Within r²SCAN + T-matrix and Boltzmann transport, P replacing Si (PSi) in 3C-carborundum (charge +1, no free-carrier scattering, 1e20 defects/cm³) (remark: this method missed its lab check on dopants that give free carriers; the defect's scattering is probably a little low) is found to have a κ<sub>lat</sub> at room temperature with the defect modeled as a pure force-constant perturbation of 476 W/m-K.